{"formula": "pristine W(110) compared to a-SiO2 with a surface OH density of 4.1 per nm²", "case": "initial uptake of HfCl4 after the inhibitor iodoethane (100 Pa; a layer with a one-molecule gap in each cell wherever it stays), P_prec = 10 Pa", "xc": "transition-state theory on optB88-vdW//r2SCAN+rVV10 (no better than guessing on published processes)", "remark": "r2SCAN+rVV10 missed its lab check on sticking probabilities; first steps on ideal surfaces, not a film's selectivity; one patch of a glass that a learned potential made; the slab has a lower form; this approach missed its lab check on selectivity; uptake on W(110) may be too high", "log10 of the ratio of the uptake rate on W(110) to that on SiO2 at 150 °C": 0.0, "log10 of the ratio of the uptake rate on W(110) to that on SiO2 at 250 °C": -0.4}